Simulation summary

GGA-PBE run on WMoS4, sheet, +1% biaxial strain in its plane finished: electron affinity = 4.28 eV
GGA-PBEsol run on Au3In in Fm-3m, No. 225 finished: lowest optical phonon at the zone centre (negative if imaginary) = 81.19 cm⁻¹
r²SCAN run on 2H-SiGe finished: theoretical smallest direct gap = 0.782 eV
GGA-PBE run on Ga3Al3P2As4 in P3m1, +3.38% shear strain between [1-100] and [0001] finished: hole mass (harmonic mean over directions) = 0.206 m_e
PBE+D3(BJ) run on rhombohedral perovskite LaAlO3 finished: theoretical smallest direct gap = 4.088 eV [measured: band gap = 5.6 eV (perovskite)]
GGA-PBE run on Sc2SeTe2 in P-6m2, No. 187 finished: volume = 30.9 Å³/atom
PET-OMat-S (machine-learned potential) run on YbCrMnBi2 in P3m1 (remark: doubtful: it relaxed to a cell whose proportions differ from the given one's by over 8%) finished: shear modulus (Hill average) = 10.23 GPa, Young's modulus (Hill average) = 28.66 GPa, elastic constant C11 = 61.77 GPa, elastic constant C12 = 41.87 GPa, elastic constant C13 = 40.30 GPa, elastic constant C33 = 63.52 GPa
GGA-PBE run on Mo finished: elastic constant C44 = 101.2 GPa, Poisson's ratio (Hill average) = 0.302, longitudinal speed of sound in a polycrystal = 6.408 km/s, transverse speed of sound in a polycrystal = 3.414 km/s, elastic Debye temperature = 452.9 K [measured: C44 = 109 GPa (single crystal, 293 K), Poisson's ratio = 0.31 (polycrystal, arc-cast), longitudinal speed of sound = 6.47 km/s (bcc, polycrystal), transverse speed of sound = 3505 m/s, or 3.505 km/s (293 K), Debye temperature = 380 K (bcc, 298 K)]
SevenNet-0 (machine-learned potential) run on VTi3O8 in C222 finished: volume = 11.7 Å³/atom
PBE+D3(BJ) run on W2Mo2Se7Te in P3m1, +1% biaxial strain in the (0001) plane finished: electron effective mass = 0.56 m_e
PBE+U run on Rb2KCrF7 in P4/mbm, No. 127 finished: formation energy = -2.95 eV/atom
LDA run on Rb2CuSbCl6 in Fm-3m, No. 225 finished: hole mass (harmonic mean over directions) = 0.391 m_e